{"compound": "trigonal HgGeSe", "space_group": "P3m1", "system": "mercury-site gallium, 25% Ga-doped", "method": "HSE06", "DOS within ~0.4 eV of EF [states/eV per atom]": 0.243}
{"compound": "V3N2", "space_group": "R-3c", "method": "vdW-DF-C09", "DOS within ~0.4 eV of EF [states/eV per atom]": 0.695}
{"compound": "Zr3Ag3S8", "space_group": "R-3m", "method": "PBEsol", "DOS within ~0.4 eV of EF [states/eV per atom]": 0.279}
{"compound": "orthorhombic HfSc4N5", "space_group": "Immm", "system": "nitrogen-site boron (site 3 of 3), 10% B-doped", "method": "r2SCAN+SOC", "DOS within ~0.4 eV of EF [states/eV per atom]": 0.194}
{"compound": "tetragonal Y4SiSb2", "space_group": "I-42d", "system": "antimony-site arsenic, on 1 of 8 sublattice sites", "method": "HSE06", "DOS within ~0.4 eV of EF [states/eV per atom]": 0.698}
{"compound": "monoclinic Al4RhMg2Ge2", "space_group": "C2/m", "method": "HSE12s", "DOS within ~0.4 eV of EF [states/eV per atom]": 0.189}
{"compound": "cubic IrRuMgGe", "space_group": "F-43m", "method": "optB88-vdW", "DOS within ~0.4 eV of EF [states/eV per atom]": 0.433}
{"compound": "Fe2Co2Al7", "space_group": "C2/m", "method": "PBEsol", "DOS within ~0.4 eV of EF [states/eV per atom]": 0.598, "near-EF spin polarization [%]": -14.34, "largest atomic spin magnetic moment [μ_B]": 0.944}